Calculated properties

Sr3BiN (P63/mmc), temperature: 600 K by r²SCAN+rVV10 -> κL along a 0.85 W m⁻¹ K⁻¹, κL,b 0.85 W m⁻¹ K⁻¹, phonon thermal conductivity parallel to c 3.0 W m⁻¹ K⁻¹
SmMoO4Cl (C2/m), temperature: 300 K by r2SCAN -> phononic part of the thermal conductivity 1.9 W m⁻¹ K⁻¹, isotopically pure lattice thermal conductivity 1.9 W m⁻¹ K⁻¹, lattice thermal conductivity of a polycrystal with 100 nm grains 1.6 W m⁻¹ K⁻¹, lattice heat diffusivity 1.1 mm²/s, isochoric heat capacity per unit volume 1.81 MJ/(m³ K), heat-capacity-weighted mean anharmonic linewidth relative to frequency (%) 4.3
GdCuO2 (P63/mmc), temperature: 600 K by r2SCAN -> phononic part of the thermal conductivity 7.1 W m⁻¹ K⁻¹, isotopically pure lattice thermal conductivity 7.1 W m⁻¹ K⁻¹, lattice thermal conductivity of a polycrystal with 100 nm grains 4.2 W m⁻¹ K⁻¹, lattice heat diffusivity 2.9 mm²/s, isochoric heat capacity per unit volume 2.45 MJ/(m³ K), heat-capacity-weighted mean anharmonic linewidth relative to frequency (%) 6.5
PdGeSeS2 (C2/m), temperature: 300 K by r²SCAN+rVV10 -> phononic part of the thermal conductivity 13 W m⁻¹ K⁻¹, isotopically pure lattice thermal conductivity 14 W m⁻¹ K⁻¹, lattice thermal conductivity of a polycrystal with 100 nm grains 7.7 W m⁻¹ K⁻¹, lattice heat diffusivity 7.6 mm²/s, isochoric heat capacity per unit volume 1.67 MJ/(m³ K), heat-capacity-weighted mean anharmonic linewidth relative to frequency (%) 0.66
MnAsO4·H2O (C2/c), temperature: 300 K by r²SCAN+U -> phononic part of the thermal conductivity 6.1 W m⁻¹ K⁻¹, isotopically pure lattice thermal conductivity 6.1 W m⁻¹ K⁻¹, lattice thermal conductivity of a polycrystal with 100 nm grains 4.6 W m⁻¹ K⁻¹, lattice heat diffusivity 2.6 mm²/s, isochoric heat capacity per unit volume 2.37 MJ/(m³ K), heat-capacity-weighted mean anharmonic linewidth relative to frequency (%) 2.4
ScGaAl2S6 (C2/c), temperature: 300 K by r2SCAN -> κL along a 1.1 W m⁻¹ K⁻¹, κL,b 1.1 W m⁻¹ K⁻¹, phonon thermal conductivity parallel to c 1.6 W m⁻¹ K⁻¹
BiZn2SbO6 (R3), temperature: 300 K by r2SCAN -> κL along a 1.9 W m⁻¹ K⁻¹, κL,b 1.9 W m⁻¹ K⁻¹, phonon thermal conductivity parallel to c 1.5 W m⁻¹ K⁻¹
CaRu2O6 (P-31m), temperature: 300 K by r2SCAN -> κL along a 10 W m⁻¹ K⁻¹, κL,b 10 W m⁻¹ K⁻¹, phonon thermal conductivity parallel to c 4.7 W m⁻¹ K⁻¹
CaTi2O5 (Pbam), temperature: 300 K by r2SCAN -> κL along a 2.4 W m⁻¹ K⁻¹, κL,b 4.2 W m⁻¹ K⁻¹, phonon thermal conductivity parallel to c 3.6 W m⁻¹ K⁻¹
Ca3Si2P4 (P21/c), temperature: 600 K by r2SCAN -> κL along a 3.1 W m⁻¹ K⁻¹, κL,b 3.0 W m⁻¹ K⁻¹, phonon thermal conductivity parallel to c 3.6 W m⁻¹ K⁻¹
praseodymium bromide (PrBr3) (P63/m), temperature: 600 K by r²SCAN+rVV10 -> phononic part of the thermal conductivity 1.0 W m⁻¹ K⁻¹, isotopically pure lattice thermal conductivity 1.0 W m⁻¹ K⁻¹, lattice thermal conductivity of a polycrystal with 100 nm grains 0.92 W m⁻¹ K⁻¹, lattice heat diffusivity 0.75 mm²/s, isochoric heat capacity per unit volume 1.36 MJ/(m³ K), heat-capacity-weighted mean anharmonic linewidth relative to frequency (%) 4.7
ZnAl4S7 (Pmn21), temperature: 600 K by r²SCAN+rVV10 -> κL along a 1.4 W m⁻¹ K⁻¹, κL,b 1.5 W m⁻¹ K⁻¹, phonon thermal conductivity parallel to c 2.1 W m⁻¹ K⁻¹
MgV2O2F6 (P1), temperature: 600 K by r²SCAN+U -> κL along a 2.2 W m⁻¹ K⁻¹, κL,b 2.3 W m⁻¹ K⁻¹, phonon thermal conductivity parallel to c 1.5 W m⁻¹ K⁻¹
tellurium dioxide (TeO2) (C2/c), temperature: 600 K by r²SCAN+rVV10 -> phononic part of the thermal conductivity 3.1 W m⁻¹ K⁻¹, isotopically pure lattice thermal conductivity 3.1 W m⁻¹ K⁻¹, lattice thermal conductivity of a polycrystal with 100 nm grains 2.5 W m⁻¹ K⁻¹, lattice heat diffusivity 1.2 mm²/s, isochoric heat capacity per unit volume 2.50 MJ/(m³ K), heat-capacity-weighted mean anharmonic linewidth relative to frequency (%) 4.5
BaCaMgBi2 (Cmc21), temperature: 600 K by r²SCAN+rVV10 -> κL along a 1.2 W m⁻¹ K⁻¹, κL,b 0.90 W m⁻¹ K⁻¹, phonon thermal conductivity parallel to c 0.69 W m⁻¹ K⁻¹
CaIn2O4 (Cmcm), at 300 K by r2SCAN -> κL along a 8.6 W m⁻¹ K⁻¹, κL,b 6.9 W m⁻¹ K⁻¹, phonon thermal conductivity parallel to c 5.9 W m⁻¹ K⁻¹
NaScS2 (R-3m), temperature: 600 K by r2SCAN -> κL along a 3.6 W m⁻¹ K⁻¹, κL,b 3.6 W m⁻¹ K⁻¹, phonon thermal conductivity parallel to c 1.5 W m⁻¹ K⁻¹
AgCuVO4 (I-4), temperature: 300 K by r2SCAN -> phononic part of the thermal conductivity 1.9 W m⁻¹ K⁻¹, isotopically pure lattice thermal conductivity 1.9 W m⁻¹ K⁻¹, lattice thermal conductivity of a polycrystal with 100 nm grains 1.6 W m⁻¹ K⁻¹, lattice heat diffusivity 0.78 mm²/s, isochoric heat capacity per unit volume 2.36 MJ/(m³ K), heat-capacity-weighted mean anharmonic linewidth relative to frequency (%) 4.3
BaB2S4 (P21/c), temperature: 600 K by r2SCAN -> phononic part of the thermal conductivity 1.3 W m⁻¹ K⁻¹, isotopically pure lattice thermal conductivity 1.3 W m⁻¹ K⁻¹, lattice thermal conductivity of a polycrystal with 100 nm grains 1.1 W m⁻¹ K⁻¹, lattice heat diffusivity 0.68 mm²/s, isochoric heat capacity per unit volume 1.89 MJ/(m³ K), heat-capacity-weighted mean anharmonic linewidth relative to frequency (%) 3.4
As2O3 (P21), at 300 K by r²SCAN+rVV10 -> phononic part of the thermal conductivity 1.4 W m⁻¹ K⁻¹, isotopically pure lattice thermal conductivity 1.4 W m⁻¹ K⁻¹, lattice thermal conductivity of a polycrystal with 100 nm grains 1.3 W m⁻¹ K⁻¹, lattice heat diffusivity 0.72 mm²/s, isochoric heat capacity per unit volume 1.98 MJ/(m³ K), heat-capacity-weighted mean anharmonic linewidth relative to frequency (%) 3.7
CaGa2P2 (P63/mmc), temperature: 300 K by r2SCAN -> phononic part of the thermal conductivity 9.8 W m⁻¹ K⁻¹, isotopically pure lattice thermal conductivity 10 W m⁻¹ K⁻¹, lattice thermal conductivity of a polycrystal with 100 nm grains 6.0 W m⁻¹ K⁻¹, lattice heat diffusivity 5.4 mm²/s, isochoric heat capacity per unit volume 1.80 MJ/(m³ K), heat-capacity-weighted mean anharmonic linewidth relative to frequency (%) 0.88
MnSc2SnO6 (R3), temperature: 600 K by r²SCAN+U -> κL along a 4.4 W m⁻¹ K⁻¹, κL,b 4.4 W m⁻¹ K⁻¹, phonon thermal conductivity parallel to c 4.5 W m⁻¹ K⁻¹
Ca2AlTiSi2O9F (P1), temperature: 300 K by r2SCAN -> κL along a 4.1 W m⁻¹ K⁻¹, κL,b 4.0 W m⁻¹ K⁻¹, phonon thermal conductivity parallel to c 2.9 W m⁻¹ K⁻¹
CoCr2Se4 (C2/m), temperature: 600 K by r2SCAN -> κL along a 1.3 W m⁻¹ K⁻¹, κL,b 1.9 W m⁻¹ K⁻¹, phonon thermal conductivity parallel to c 1.9 W m⁻¹ K⁻¹
MgTeO4 (P2/c), temperature: 600 K by r2SCAN -> phononic part of the thermal conductivity 6.0 W m⁻¹ K⁻¹, isotopically pure lattice thermal conductivity 6.0 W m⁻¹ K⁻¹, lattice thermal conductivity of a polycrystal with 100 nm grains 4.5 W m⁻¹ K⁻¹, lattice heat diffusivity 1.7 mm²/s, isochoric heat capacity per unit volume 3.41 MJ/(m³ K), heat-capacity-weighted mean anharmonic linewidth relative to frequency (%) 2.4
ZrCuSiAs-type LaZnAsO (P4/nmm), temperature: 300 K by r2SCAN -> κL along a 7.6 W m⁻¹ K⁻¹, κL,b 7.6 W m⁻¹ K⁻¹, phonon thermal conductivity parallel to c 3.2 W m⁻¹ K⁻¹
lithium manganese phosphate (LiMnPO4) (Cmcm), temperature: 600 K by r²SCAN+U -> κL along a 3.2 W m⁻¹ K⁻¹, κL,b 2.9 W m⁻¹ K⁻¹, phonon thermal conductivity parallel to c 3.3 W m⁻¹ K⁻¹
Li5ReN4 (Pmmn), temperature: 600 K by r2SCAN -> κL along a 4.1 W m⁻¹ K⁻¹, κL,b 3.7 W m⁻¹ K⁻¹, phonon thermal conductivity parallel to c 4.0 W m⁻¹ K⁻¹
Mn2TiO6 (P-31m), temperature: 600 K by r²SCAN+U -> phononic part of the thermal conductivity 7.2 W m⁻¹ K⁻¹, isotopically pure lattice thermal conductivity 7.3 W m⁻¹ K⁻¹, lattice thermal conductivity of a polycrystal with 100 nm grains 5.7 W m⁻¹ K⁻¹, lattice heat diffusivity 1.8 mm²/s, isochoric heat capacity per unit volume 3.96 MJ/(m³ K), heat-capacity-weighted mean anharmonic linewidth relative to frequency (%) 2.8
Pt2SnSe6 (C2/m), at 600 K by r²SCAN+rVV10 -> phononic part of the thermal conductivity 9.2 W m⁻¹ K⁻¹, isotopically pure lattice thermal conductivity 9.4 W m⁻¹ K⁻¹, lattice thermal conductivity of a polycrystal with 100 nm grains 5.8 W m⁻¹ K⁻¹, lattice heat diffusivity 5.3 mm²/s, isochoric heat capacity per unit volume 1.74 MJ/(m³ K), heat-capacity-weighted mean anharmonic linewidth relative to frequency (%) 1.1
CrVS3 (P21/m), temperature: 300 K by r2SCAN -> κL along a 8.3 W m⁻¹ K⁻¹, κL,b 17 W m⁻¹ K⁻¹, phonon thermal conductivity parallel to c 7.4 W m⁻¹ K⁻¹
nickel stannate (NiSnO3) (R3c), temperature: 300 K by r²SCAN+U -> phononic part of the thermal conductivity 20 W m⁻¹ K⁻¹, isotopically pure lattice thermal conductivity 20 W m⁻¹ K⁻¹, lattice thermal conductivity of a polycrystal with 100 nm grains 9.2 W m⁻¹ K⁻¹, lattice heat diffusivity 6.9 mm²/s, isochoric heat capacity per unit volume 2.87 MJ/(m³ K), heat-capacity-weighted mean anharmonic linewidth relative to frequency (%) 1.2